Computed values

Compound  Case  Theory  Separation of the titanium and bromine atoms between which the reaction forms a bond [Å]  Bond order (Mayer) of the Ti–Br bond formed on going from reactants to products
gas-phase ligand-exchange TS for WBr5 + TiCl4 → WBr4Cl + TiBrCl3  doublet path, step 2 of 2  ωB97X-D3(BJ)  2.53  0.72